Compound; System; Functional; Remark; Result
gas-phase MoF5⁺ production via e⁻ + MoF5(SH) → MoF5⁺ + SH + 2e⁻; -; B2GP-PLYP-D3(BJ)//ωB97X-D3(BJ); not checked against measurements; thermochemical reaction threshold ΔE(0 K) 11.44 eV
amorphous HfO2 with 6.7 OH per nm², after adsorbing 3.3 HF per nm²; 1.20 nm² cell; r2SCAN+rVV10; "a rebuilt layer, which a real surface needn't reach; one patch of a glass that a learned potential made"; "average Bader charge, before surface modification, on surface O atoms that receive 1 added H -1.30 e; Q_Bader (mean, after modification) of surface O bonded to 1 added H -1.25 e; ⟨d(O–Hf)⟩ of the intact back bonds before modification for surface O bonded to 1 of the added H atoms 2.094 angstrom; post-modification average O–Hf back-bond distance (unbroken bonds) at surface O sites with 1 added H 2.180 angstrom"
rutile TiO2; (110) film strained 25% of the way to the lattice of WO2, space group Imma, the ideal rutile cell's axes a ≤ b; PBEsol on r2SCAN+rVV10 geometries; not checked against measurements; "average titanium Born charge along a 6.01 e; site-averaged b-axis Born effective charge of titanium 6.01 e; mean titanium Born dynamical charge along c 7.60 e; average oxygen Born charge along a -3.00 e; site-averaged b-axis Born effective charge of oxygen -3.00 e; mean oxygen Born dynamical charge along c -3.80 e"
model native oxide of W: a-WO3, 4.1 OH nm⁻²; "reaction [C4H12NSi]H* + MoO2Cl2 → [C4H12NSi]MoO2Cl* + HCl at a full inhibitor layer of bis(dimethylamino)dimethylsilane (bound by SiMe2(NMe2)2 + 2 H* → SiC4H13N* + C2H7N; 2.0 per nm²), 1.46 nm² surface unit cell, gas-phase pressure of 10 Pa"; transition-state theory on optB88-vdW//r2SCAN+rVV10; "not checked against measurements; a product has no bond to the surface, and might desorb; from a constrained structure, not a true saddle; one patch of a glass that a learned potential made; other bonds change too; the reference layer relaxed to a lower form; with estimated vibrations"; "log10(r_net / s⁻¹) per site at 250 °C, competing reactions neglected -0.5; log10(r_net / s⁻¹) per site at 400 °C, competing reactions neglected -0.6; log10(r_net / s⁻¹) per site at 550 °C, competing reactions neglected -0.5"
single Ag atom on free-standing monolayer 1H-WSe2 with a V_WSe3 vacancy complex (one W and three neighbouring Se, cut from the upper face); -; HSE06+rVV10 on r2SCAN+rVV10 geometries; the same calculation in r2SCAN+rVV10 missed its lab check; "−ΔE_ads at the most stable site, relative to the free atom 2.63 eV; transition-state energy relative to the isolated atom, for passage through the sheet -2.33 eV; energy of the lowest-energy site referenced to the adatom on the pristine sheet -2.02 eV; relative energy of the pass-through transition state (zero: adatom on pristine sheet) -1.72 eV"
fcc aluminium; diffusion of Al-site Ag via Al vacancies, path: the lowest for long-range travel; r²SCAN; the same calculation in PBEsol missed its lab check; "volume of migration, defined as +∂Em/∂p 3.8 Å³; dE_m/dε for in-plane biaxial strain, (111) plane (ε > 0 in tension, min. over orientations) -28 meV/%; highest slope of migration energy vs. tensile biaxial strain in the (111) plane among hop orientations -22 meV/%; (∂Em/∂ε)_min over orientations, uniaxial stress along [100], tension positive -52 meV/%; (∂Em/∂ε)_max over orientations, uniaxial stress along [100], tension positive 15 meV/%"
surface reaction SiI2(ads) → SiI(ads) + I(ads) on C49-TiSi2(021) with Si termination (lattice parameters a < c < b); -; RPBE//rev-vdW-DF2; "not checked against measurements; an adsorbate has partly split"; reaction energy at infinite separation of the adsorbed species -0.97 eV
gaseous BCl2(dmp)⁺; doublet, cation of: dichloro(3-dimethylaminopropyl)borane; ωB97X-D3(BJ); -; ZPE 4.837 eV
H-terminated Si(111) (one H per surface Si atom); etch step (*Si)3SiH + F(g) → (*Si)3Si• + HF(g) (F• taking H), A_cell = 1.15 nm²; r2SCAN+rVV10; -; change in outward dipole moment per cell after the reaction step and removal of any gaseous product, relative to the surface before the step 0.00 e Å
ionizing collision of an electron with a free AlHFCl molecule producing AlHCl + F⁺ + 2e; -; PBE0-D3(BJ)//ωB97X-D3(BJ); not checked against measurements; thermochemical reaction threshold ΔE(0 K) 23.88 eV
substitutional Cl at the Se site in a freestanding 2H-WSe2 monolayer under a tensile biaxial strain of 2%; -; rev-vdW-DF2; "depends on the cell's size; a carrier spreads over the cell; a lower bound, as the guest's own compounds aren't counted; not checked against measurements"; "formation energy of the neutral defect under W-rich conditions, with μ_Cl referenced to Cl2 gas 0.30 eV; formation energy of the neutral defect under Se-rich conditions, with μ_Cl referenced to Cl2 gas 1.02 eV"
a-Al2O3 with a surface OH coverage of 7.2 per nm²; reaction OH* + triazole → C2H2N3* + H2O (triazole = 1,2,4-triazole), in-plane cell area 1.11 nm²; HSE06-D3(BJ)//r2SCAN+rVV10; "r2SCAN+rVV10 missed its lab check on barriers; a lower path may exist; one patch of a glass that a learned potential made; other bonds change too; the slab has a lower form"; transition-state energy referenced to the reactants at infinite separation -0.53 eV
transition state of the gas-phase ligand exchange Pt(CH3)3Cp + AlH3 → PtH(CH3)2Cp + AlH2(CH3); step 2 of the 2-step singlet mechanism; ωB97X-D3(BJ); -; "Al–C distance (bond formed in the reaction) 2.00 angstrom; Mayer bond order of the new Al–C bond made by the reaction 0.92"
gas-phase reaction SiMe3(NHSiMe3) + HF → SiMe3F + SiMe3(NH2); -; ωB97M(2)//PBE0-D3(BJ); not checked against measurements; enthalpy change of the reaction at 298 K -79.0 kJ/mol
amorphous gallium-zinc oxide (1:5 Ga:Zn); "O atom (bonded to 1 Ga and 2 Zn; 3.98 Å from the defect) at interstitial H (charge +1; as a hydroxyl; nearest metals Zn at 2.6 Å, Zn at 2.7 Å, Zn at 2.8 Å, Zn at 3.0 Å and Zn at 3.0 Å)"; r²SCAN; "not checked against measurements; a learned potential made the glass; includes a lasting rearrangement of the glass; without the cell's charged background, about 0.2 eV higher per unit of positive charge; with the core hole its sign may differ"; "initial-state O 1s core-level shift (CLS) from the mean O binding energy in the defect-free film -0.24 eV; O 1s BE shift (initial state only, same atom, defective minus pristine) -0.04 eV"
step H2O* + Cl* → HCl* + OH* on the Al-terminated (001) facet of the θ phase of CuAl2; -; rev-vdW-DF2; "this method missed its lab check; a lower minimum lies just before the saddle"; ETS − EIS, with the reactants adsorbed separately as the initial state 0.56 eV